First-principles data

SnSiO4 [P2], N substituting for O (site 2 of 6), 8.33% N / PBE / avg. dopant–NN distance: 1.803 angstrom / relative change in volume per atom: 0.559 %
RbNaH2O2 [Pm], F substituting for O (5-fold site), under +1% of biaxial strain in the (001) plane (on the ordered crystal's own axes), 12.5% F / PBE / avg. dopant–NN distance: 0.977 angstrom / relative change in volume per atom: 8.596 %
rhenium nitride tetrachloride [I4], substitutional technetium on the rhenium site, substituted fraction x = 1/4 / rev-vdW-DF2 (remark: doubtful) / avg. dopant–NN distance: 1.644 angstrom
K2PdCl6 [Fm-3m], S substituting for Cl, 16.7% S / PBE / avg. dopant–NN distance: 2.297 angstrom / relative change in volume per atom: -1.261 %
Sb3GaSe4Te2, Br substituting for Se (site 1 of 4) in a sheet, 1 in 8 / PBE / avg. dopant–NN distance: 2.447 angstrom